First-principles data

| formula | symmetry | system | method | remark | result |
|---|---|---|---|---|---|
| CaSbSn₂ | P4/mmm | neutral native tin interstitial, 32-atom cell, chemical potentials of the pure elements | PBEsol | - | formation energy 1.9 eV |
| Al₉NbTi₂ | I4/mmm | hafnium replacing titanium, 1 in every 8 substituted | r²SCAN | - | unit-cell parameter a 3.832 Å; cell length c 25.83 Å; ⟨d⟩ from the doped site to its 12 NNs 2.853 Å; change in cell volume per atom 0.738 % |
| NiZn5 | Amm2 | - | HSEsol+SOC | - | density of states N(E) averaged over approximately EF ± 0.4 eV 0.247 states/eV per atom |
| SrFeO2Cl | C2/m | (110) surface, 10.8 Å film | HSE06 | not the ground state | avg. NN distance rNN 2.177 Å; film thickness measured between the outermost atomic centers 10.38 Å; min. internuclear distance 1.847 Å |